Simulation summary

DFT (PBEsol) run on AgCuCr2O4 [C2/m] finished: distance from oxygen to the closest atom in its first coordination shell = 1.889 angstrom, longest center-to-vertex distance in the O coordination polyhedron = 2.032 angstrom
r²SCANh run on AlTaO4 [P-4m2], at 12 GPa finished: calculated minimum direct band gap = 4.392 eV
EAM (force field) run on FePt2Co [P4/mmm] finished: lowest zone-centre optic mode frequency (negative when imaginary) = 102.8 1/cm
r2SCAN meta-GGA run on TaMn2 [P63/mmc], +1.6% biaxial strain in the (0001) plane finished: mean density of states in a window of roughly ±0.4 eV centred on EF = 1.376 states/eV per atom, total energy per atom referenced to zero strain = 8.859 meV atom⁻¹, average of the two in-plane principal stresses (tension taken as positive) = 6.898 GPa
DFT (PBEsol) run on SnZn3S4 [Cmmm] finished: mean density of states in a window of roughly ±0.2 eV centred on EF = 0.163 states/eV per atom
rev-vdW-DF2 run on Pb2MgS2Se [P-3m1], +3% biaxial strain in the (0001) plane finished: atomic volume = 25.9 Å3/atom
MACE-MPA-0 (machine-learned potential) run on Al, +2% biaxial strain in the (001) plane finished: total energy per atom referenced to zero strain = 4.224 meV atom⁻¹, average of the two in-plane principal stresses (tension taken as positive) = 2.020 GPa
DFT (PBE) run on BaZrInSi2 [Cmmm] finished: heat of formation = -0.30 eV per atom